Computed values

1. cubic Hf3N4, ε_[110] = -3%, uniaxial: HSE06 calculated band gap 1.88 eV [measured: unstrained Hf3N4 (cubic (c-Hf3N4), I-43d): band gap = 1.8 eV]
2. trigonal SnMo3S2Se6 in P3m1: MS-PBEl density of states within about 0.4 eV of the Fermi level 0.174 states/eV per atom
3. orthorhombic AgInSTe in I2_12_12_1: MACE-MPA-0 (machine-learned potential) (remark: without LO-TO splitting) top optical phonon 265 cm⁻¹
4. orthorhombic SnGeSi2O8 in Immm: PBEsol bulk modulus 248 GPa